1. the gas-phase oxidative addition NiCl2 + NH3 → NiH(NH2)Cl2: PW6B95-D3(BJ)//ωB97X-D3(BJ) (ωB97X-V for some structures) (remark: the same calculation in ωB97M-V missed its lab check on activation energies) activation enthalpy at 298 K relative to the separated reactants on the singlet surface 211.1 kJ/mol
2. gas-phase reaction Al(N(CH3)2)2(dmap) → AlH(N(CH3)2)(dmap) + CH3NCH2, dmap: 1-dimethylamino-2-propoxide: rev-vdW-DF2//PBE0-D3(BJ) (remark: the same calculation in ωB97M-V missed its lab check on main-group barriers) ΔH‡_298 (single step) 189.7 kJ/mol
3. gas-phase reaction AlCl3 + H2O → AlCl2(OH) + HCl: PBE0-D3(BJ)//ωB97M-V (remark: not checked against measurements; the saddle lies below the separated products; the reactants first form a complex; the barrier from the reactants' complex may be much higher) Δ‡H (one step, 298 K, from separated reactants) -23.1 kJ/mol
4. gas-phase reaction Zr(MeCp)(OiPr)3 → Zr(MeCp)H(OiPr)2 + Me2CO: ωB97M(2)//ωB97M-V (remark: not checked against measurements; the saddle lies below the separated products) ΔH^‡(298 K), single step 189.5 kJ/mol
5. gas-phase reaction Ru(EtCp)(dmpd) + NH3 → Ru(dmpd)(NH2) + EtCpH, dmpd: 2,4-dimethylpentadienyl: ωB97M(2)//PBE0-D3(BJ) (remark: not checked against measurements; the saddle lies below the separated products; the barrier from the reactants' complex may be much higher) Δ‡H (one step, 298 K, from separated reactants) 194.8 kJ/mol
6. gas-phase reaction HfBr4 + NH3 → HfBr3(NH2) + HBr: r²SCAN-D4//PBE0-D3(BJ) (remark: not checked against measurements; the saddle lies below the separated products; the barrier from the reactants' complex may be much higher) Δ‡H (one step, 298 K, from separated reactants) 63.1 kJ/mol
7. gas-phase reaction ZrCp2(NMe2)2 → ZrCp2H(NMe2) + MeN=CH2: PBE0-D3(BJ) (remark: not checked against measurements) ΔH^‡(298 K), single step 196.6 kJ/mol, ΔS‡ (298 K, 1 bar), one step -6 J/(mol K)
8. the gas-phase reaction Rh(acac)(cod) → Rh(CH3)(cod) + CH3C(O)CHCO, acac: acetylacetonate, cod: 1,5-cyclooctadiene: r²SCAN+rVV10//PBE0-D3(BJ) (remark: the same calculation in ωB97M-V missed its lab check on main-group barriers; the saddle lies below the separated products; a bond opens before this saddle, over an unknown barrier) ΔH‡_298 (single step) 156.3 kJ/mol
9. gas-phase reaction Ge(OtBu)4 + H2S → Ge(OtBu)3(SH) + tBuOH: r²SCAN-D4//PBE0-D3(BJ) (remark: not checked against measurements; the barrier from the reactants' complex may be much higher) Δ‡H (one step, 298 K, from separated reactants) 90.8 kJ/mol
10. gas-phase reaction cyclo[C(CH(CH3)2)CH2CH2CH(CH3)CH2CH] → cyclo[C(CH(CH3)2)CHCH2CH(CH3)CHCH] + H2: r²SCAN-D4//PBE0-D3(BJ) (remark: the same calculation in ωB97M-V missed its lab check on main-group barriers) ΔH‡_298 (single step) 232.4 kJ/mol
11. gas-phase silylation reaction WCl5 + SiHCl3 → W(SiCl3)Cl4 + HCl: ωB97M-V//ωB97X-D3(BJ) (ωB97X-V for some structures) (remark: not checked against measurements; strong spin-orbit coupling is left out) H(TS) − H(separated reactants) at 298 K on the doublet (S = 1/2) surface 135.4 kJ/mol
12. gas-phase silylation reaction TiCl4 + SiHCl3 → Ti(SiCl3)Cl3 + HCl: CCSD(T)//ωB97X-D3(BJ) (remark: not checked against measurements; its basis overbinds saddles with such heavy atoms, so the barrier is probably too low) activation enthalpy at 298 K relative to the separated reactants on the singlet surface 206.4 kJ/mol
13. gas-phase protolysis Cu(acac)2 + HI → Cu(acac)I + Hacac, Hacac: acetylacetone (enol), acac: acetylacetonate: PW6B95-D3(BJ)//ωB97X-D3(BJ) (remark: the same calculation in ωB97M-V missed its lab check on activation energies) H(TS) − H(separated reactants) at 298 K on the doublet (S = 1/2) surface -2.6 kJ/mol
14. the gas-phase reaction Ru(C2H5)Cp(CO)2 + Si(NH2)4 → Ru(NH2)Cp(CO)2 + Si(NH2)3(CH2CH3), second reactant: a molecular model of an amino group; surface modeled: silicon nitride: PBE0-D3(BJ)//ωB97X-D3(BJ) (remark: not checked against measurements; another of the model's groups binds in the highest saddle, which may lie too low; part of the path wasn't followed, so the barrier may be higher) activation enthalpy at 298 K relative to the separated reactants on the singlet surface 206.6 kJ/mol
15. gas-phase reaction SiHCl3 + CH3OH → SiCl3OCH3 + H2: ωB97M-V//ωB97X-D3(BJ) (remark: this method missed its lab check on activation energies) activation enthalpy at 298 K relative to the separated reactants on the singlet surface 114.3 kJ/mol
16. gas-phase reaction Sc(OtBu)3 → Sc(OH)(OtBu)2 + Me2C=CH2: r²SCAN-D4//PBE0-D3(BJ) (remark: not checked against measurements) ΔH^‡(298 K), single step 242.5 kJ/mol
17. gas-phase reaction Al(CH3)BrCl → AlCl + CH3Br: PBE0-D3(BJ) (remark: the same calculation in ωB97M-V missed its lab check on main-group barriers) ΔH‡_298 (single step) 402.0 kJ/mol, entropy of activation at 298 K and 1 bar for a single step 3 J/(mol K)
18. gas-phase oxidative addition Ru(C2H5)Cp(CO) + SiH2Cl2 → Ru(SiH2Cl)(C2H5)CpCl(CO): PBE0-D3(BJ)//ωB97X-D3(BJ) (remark: the same calculation in ωB97M-V missed its lab check on activation energies; part of the path wasn't followed, so the barrier may be higher) activation enthalpy at 298 K relative to the separated reactants on the singlet surface 8.0 kJ/mol
19. gas-phase reaction Al(tBu)3 + HF → Al(tBu)2F + isobutane: ωB97M(2)//PBE0-D3(BJ) (remark: not checked against measurements; the reactants first form a complex; the barrier from the reactants' complex may be much higher) Δ‡H (one step, 298 K, from separated reactants) -25.1 kJ/mol
20. gas-phase reaction Co(EtCp)2 + H2 → Co(EtCp)H + EtCpH: ωB97M-V//PBE0-D3(BJ) (remark: not checked against measurements; a ground state's spin is unsure; the products need a change of spin; oxidative addition wasn't searched) Δ‡H (one step, 298 K, from separated reactants) 157.1 kJ/mol, apparent Gibbs free energy barrier of the single step at 298 K and 1 bar, relative to infinitely separated reactants 188 kJ/mol, apparent Gibbs free energy barrier of the single step at 500 K and 1 bar, relative to infinitely separated reactants 212 kJ/mol, apparent Gibbs free energy barrier of the single step at 700 K and 1 bar, relative to infinitely separated reactants 237 kJ/mol
21. the gas-phase ligand exchange Al(CH3CH(CH3)O)(CH3)2 + SiH3N(CH3)2 → Al(CH3CH(CH3)O)(N(CH3)2)(CH3) + SiH3CH3: ωB97M-V//ωB97X-D3(BJ) (remark: not checked against measurements) activation enthalpy at 298 K relative to the separated reactants on the singlet surface 8.8 kJ/mol
22. gas-phase reaction SbH2Me → SbH + CH4: PBE0-D3(BJ) (remark: not checked against measurements; the products need a change of spin) ΔH^‡(298 K), single step 179.1 kJ/mol, ΔS‡ (298 K, 1 bar), one step 5 J/(mol K)
23. gas-phase reaction S(OEt)2 → S(OH)(OEt) + C2H4: r²SCAN-D4//ωB97M-V (remark: not checked against measurements) ΔH^‡(298 K), single step 202.0 kJ/mol
24. gas-phase reaction ZnF2 + H2S → ZnF(SH) + HF: ωB97M(2)//PBE0-D3(BJ) (remark: not checked against measurements; the reactants first form a complex; the barrier from the reactants' complex may be much higher) Δ‡H (one step, 298 K, from separated reactants) -9.5 kJ/mol
25. oxidative addition Rh(CH2CHCH2)(CO)2(g) + Si2H6(g) → Rh(CH2CHCH2)(SiH3)2(CO)2(g): r²SCAN-D4//ωB97X-D3(BJ) (remark: the same calculation in ωB97M-V missed its lab check on activation energies) activation enthalpy at 298 K relative to the separated reactants on the singlet surface 25.8 kJ/mol
26. gas-phase reaction MoCp2 + Si(NH2)4 → MoH(NHSi(NH2)3)Cp2, second reactant: a molecular model of an amino group; surface modeled: silicon nitride: r²SCAN-D4//ωB97X-D3(BJ) (remark: not checked against measurements) activation enthalpy at 298 K relative to the separated reactants on the singlet surface 41.6 kJ/mol
27. gas-phase reaction PH2(tBu) + HF → PH2F + isobutane: PBE0-D3(BJ) (remark: not checked against measurements; the barrier from the reactants' complex may be much higher) Δ‡H (one step, 298 K, from separated reactants) 249.6 kJ/mol, Eyring activation entropy of one step at 298 K and 1 bar, with separated reactants as reference -136 J/(mol K)
28. gas-phase reaction AsH2(tBu) + HF → AsH2F + isobutane: CCSD(T)//PBE0-D3(BJ) (remark: not checked against measurements; the barrier from the reactants' complex may be much higher) Δ‡H (one step, 298 K, from separated reactants) 242.7 kJ/mol
29. the gas-phase addition OsO4 + SiH4 → OsH(O)3(SiH3O): PW6B95-D3(BJ)//ωB97X-D3(BJ) (remark: not checked against measurements) activation enthalpy at 298 K relative to the separated reactants on the singlet surface 127.5 kJ/mol
30. gas-phase reaction Rh(MeCp)(chd) + H2 → RhH(chd) + MeCpH, chd: 1,3-cyclohexadiene: ωB97M(2)//PBE0-D3(BJ) (remark: not checked against measurements; the saddle lies below the separated products; oxidative addition wasn't searched) Δ‡H (one step, 298 K, from separated reactants) 190.2 kJ/mol
31. the gas-phase reaction MoOCl4 + Si(OOH)(OSiH3)3 → MoO(OOSi(OSiH3)3)Cl3 + HCl, second reactant: a molecular model of a hydroperoxide; surface modeled: silica: ωB97M-V//ωB97X-D3(BJ) (remark: not checked against measurements) activation enthalpy at 298 K relative to the separated reactants on the singlet surface 9.4 kJ/mol
32. the gas-phase ligand exchange WCl6 + SiH2I2 → WCl5I + SiH2ClI: PW6B95-D3(BJ)//ωB97X-D3(BJ) (remark: not checked against measurements) activation enthalpy at 298 K relative to the separated reactants on the singlet surface 123.9 kJ/mol